Simulation summary

1. methylated amorphous SiO2 (a model of SiOCH), with 2.8 Si-CH3 and 1.4 OH per nm², reaction OH* + MeSO3H → O3SMe* + H2O (MeSO3H = methanesulfonic acid), 1.45 nm² cell: HSE06-D3(BJ)//r2SCAN+rVV10 (remark: r2SCAN+rVV10 missed its lab check on barriers; a higher saddle may lie on the way; a lower path may exist; one patch of a glass that a learned potential made; the saddle covers only part of the step; the slab may have a lower form) E_a from the adsorbed state 1.03 eV, transition-state energy relative to the separated reactants -0.03 eV
2. H-terminated Si(110) except at the reaction site, reaction SiH4(g) → SiH3* + H* (dissociative adsorption) at two top atoms that surface each other across a trough (bare Si and bare Si), 1.25 nm² cell: r2SCAN+rVV10 (remark: this method missed its lab check on barriers; a barrierless path may exist) activation barrier from the adsorbed state 0.15 eV, transition-state energy relative to the separated reactants -0.02 eV, energy barrier of the reverse step 2.33 eV, max(E_j − E_i) over all states i and later states j of the reaction path 0.15 eV